Simulation summary

compound; space group; system; theory; remark; result
hydrogenated amorphous silicon carbonitride (SiCN:H) with 21% H (modelled as Si46N32C26H28); -; one Xe atom, at one cell's lowest site, centred 2.56 Å from the nearest atom of the undisturbed glass, closest contact Xe to H 2.65 Å; r2SCAN on r2SCAN+rVV10 geometries; "not checked against measurements; the glass is a bond-switching model"; ΔE_sol (free gas → dissolved state, negative if exothermic) 0.06 eV
copper dialuminide (CuAl₂); I4/mcm; Ga-on-Cu substitution (Ga_Cu); DFT (r2SCAN); not checked against measurements; Ga impurity formation energy, referenced to bulk Ga and bulk Cu 0.81 eV
densified amorphous SiO2; -; one CH4 molecule, at one cell's lowest site, centred 2.68 Å from the nearest atom of the undisturbed glass, closest contact H to O 2.35 Å; rev-vdW-DF2 on r2SCAN+rVV10 geometries; "not checked against measurements; the glass is a bond-switching model"; ΔE_sol (free gas → dissolved state, negative if exothermic) 0.21 eV
W; Im-3m; Cl trapped at a vacancy, Cl next to 9 W, including the vacancy's formation, Cl taken from HCl with release of H2; PBEsol on rescaled r2SCAN geometries; not checked against measurements; "heat of solution without zero-point correction 4.76 eV; impurity solution energy after r2SCAN zero-point correction 4.75 eV"